[HSE06 on r²SCAN+rVV10 geometries] a free-standing (101) film of 8 cation layers cut from polar orthorhombic (Pca21) Hf0.5Zr0.5O2, polar axis c, Hf and Zr in alternate planes, with 1 × (O²⁻ added on the positive face and O²⁻ taken off on the negative face) per 37 Å² cell (remark: not checked against measurements; includes the effect of the field from its faces' net charge; it may have no barrier to the lower form; only metastable): surface excess energy per unit area relative to the parent crystal, averaged over both sides = 1.987 J/m2, total energy relative to the bulk m-phase (P21/c) = 636.9 meV per cation, ΔE per added surface charge pair vs. the bare slab (ΔE < 0 is favorable) = 0.877 eV
[LDA on r²SCAN+rVV10 geometries] vacuum-separated ZrO2 (111) slab containing 5 cation planes and constructed from the non-centrosymmetric orthorhombic structure (space group Pca2_1), bulk P along [001], NH-substituted surfaces (4 O replaced per 46 Å² on each) (remark: not checked against measurements; includes the effect of the field from its faces' net charge): area-normalized excess energy ΔE/2A (average of both faces, relative to the crystal and free NH3 and H2O at 0 K) = 2.904 J/m2, E_form referenced to monoclinic P21/c bulk and free molecular NH3 and H2O at 0 K = 869.6 meV per cation, substitution energy relative to the clean slab, per O replaced by NH, with NH3 as reactant and H2O as by-product (negative if exothermic) = 0.978 eV
[LDA on r²SCAN+rVV10 geometries] a free-standing (111) film of 5 cation layers cut from cubic P-43m HfO2, with 1 HF taken up on each face per 44 Å² cell (remark: not checked against measurements; the film left that phase as it relaxed, and what it became depends on the search): surface excess energy per unit area relative to the parent crystal and gaseous HF at 0 K, averaged over both sides = 0.465 J/m2, total energy referenced to the bulk monoclinic (P21/c) crystal and isolated HF molecules at T = 0 K = 256.7 meV per cation